{"compound": "BF3 adsorbate on a bare m-HfO2(001) slab", "system": "not dissociated, surface concentration 0.95E14 cm-2", "method": "HSE06-D3//r²SCAN+rVV10", "remark": "not checked against measurements; partly dissociated, with a bond stretched by over 18%; the surface is metastable, as it has a lower form; at best metastable, as a reacted form is lower in r2SCAN+rVV10; a bond of the surface opens", "electronic adsorption energy ΔE_ads, exothermic negative [eV]": -3.01}
{"compound": "diniobium nitride", "space_group": "#162", "system": "La diffusion via vacancies, replacing niobium, with a niobium-site vacancy as its partner", "method": "RPBE on r²SCAN geometries", "remark": "not checked against measurements; activation energies built on it missed their lab check", "in-plane migration barrier, (001) plane [eV]": 3.65, "upper-bound activation energy for migration in three dimensions [eV]": 3.93, "highest transition-state energy among the impurity hops, referenced to the ground-state impurity–vacancy complex [eV]": 3.65}
{"compound": "ligand redistribution Pt(CH3)2(CO)2(g) + AlH3(g) → PtH(CH3)(CO)2(g) + AlH2(CH3)(g)", "method": "ωB97X-D3(BJ)", "reaction entropy change ΔS at 298 K and a pressure of 1 bar [J/(mol K)]": 30.0, "ΣZPE(products) − ΣZPE(reactants) [kJ mol⁻¹]": 1.4}
{"compound": "aniline adsorbed on fluorinated wurtzite ZnO(0001), with 5.6 bridging F per nm²", "system": "coverage 0.92 per nm², intact", "method": "r²SCAN+rVV10", "remark": "the slab has an unscreened polarization field; a bond of the surface opens", "deformation energy of the substrate [eV]": 1.09, "adsorbate deformation energy [eV]": 0.08, "interaction energy of the deformed adsorbate and surface [eV]": -3.31, "E_ads,nl (nonlocal dispersion part of the adsorption energy) [eV]": -0.56}
{"compound": "gallium nitride", "system": "Li_Ga-Fe_Ga complex, charge 0, spin 5/2, about C1 symmetry, nucleus: Ga with 4 N at 1.94 to 1.95 Å, 3.21 Å from the atom with the most spin", "method": "HSE06", "remark": "the ground state is unsure; may be spin-contaminated; the isotropic part lacks core polarization", "isotropic hyperfine parameter a(⁶⁹Ga) [MHz]": 19.9, "anisotropic part (A∥ − a_iso)/2 of the ⁶⁹Ga hyperfine interaction [MHz]": 1.70}
{"compound": "α-quartz SiO2(10-10) with 7.6 vicinal silanols per nm²", "system": "etch step (*O)3Si(OH) + HCl(g) → (*O)2SiCl(OH) + *OH (HCl breaking the Si-O back bond), 1.31 nm² cell", "method": "RPBE//r²SCAN+rVV10", "remark": "not checked against measurements", "adsorption energy of the pre-reaction complex (negative if exothermic) [eV]": -0.04, "ΔE (separated reactants → product) [eV]": 1.96, "reaction energy from separated reactants to product at the most favorable site found [eV]": 0.78}
{"compound": "amorphous InGaZnO4 (cooled at 270 K/ps)", "system": "O atom (neighbours Ga at 1.84 Å (which has 2 O), Ga at 1.94 Å (5 O), In at 2.18 Å (6 O); 2.68 Å from the defect) at an O vacancy holding one H (charge 0; as H on metal; the missing O was bonded to 1 In, 1 Ga and 1 Zn; nearest metals Ga at 1.3 Å, Zn at 2.2 Å, In at 2.3 Å, In at 3.1 Å and Ga at 3.5 Å)", "method": "HSE06 on r²SCAN geometries", "remark": "not checked against measurements; a learned potential made the glass; it may ionize in a larger cell; this form is never the stable one in HSE06", "isotropic component of the ¹⁷O hyperfine tensor [MHz]": -45.7, "¹⁷O HFC tensor principal value of least magnitude [MHz]": -32.5, "principal ¹⁷O hyperfine coupling constant of intermediate magnitude [MHz]": -33.1, "largest-magnitude principal component of the oxygen-17 hyperfine interaction [MHz]": -71.3}
{"compound": "HfZrO4", "space_group": "Pc", "system": "Al on Zr's site next to Sc on Hf's site, polar orthorhombic phase, Hf and Zr in alternate (001) planes, charge -1, spin 1/2, about C1 symmetry, nucleus: O with 1 Al at 1.94 Å, 1 Sc at 2.41 Å and 1 Zr at 2.41 Å, with the most spin", "method": "PBEsol on HSE06 geometries", "remark": "this charge is never the stable one", "¹⁷O isotropic hyperfine coupling constant [MHz]": -28.7, "¹⁷O anisotropic HFCC A_aniso (A∥ = A_iso + 2A_aniso) [MHz]": -98.8, "electric quadrupole interaction constant eQV_zz/h of O-17 [MHz]": -10.0, "spin-up minus spin-down electron count in the atom's Voronoi cell [electrons]": 0.669}